Task: estimate the DFT-r2SCAN result for ThVO4Cl in C2/m, No. 12.
Answer: magnitude of the V quadrupole coupling constant 6.67 MHz, highest V NQR frequency 1.43 MHz, principal component of the electric field gradient at the chlorine site 4.13 ×10²¹ V/m², EFG asymmetry parameter η at the Cl site 0.51, magnitude of the Cl quadrupole coupling constant 8.15 MHz and highest Cl NQR frequency 4.25 MHz

Q: What does DFT-r2SCAN give for Y2NbPt4Ge3 in P-4m2, No. 115?
A: The Y-4d N(EF) per eV per Y atom is 0.71, the Nb-4d N(EF) per eV per Nb atom is 0.62, the Pt-5d N(EF) per eV per Pt atom is 0.47, the Ge-4s N(EF) per eV per Ge atom is 0.021 and the Ge-4p N(EF) per eV per Ge atom is 0.31.